compound & space group & system & method & density of states N(E) averaged over approximately E$_F$ ± 0.4 eV [states/eV per atom] \\
\hline
Co6HfTaTiSi6 & Fmm2 & at 10 GPa & HSE06 & 0.297 \\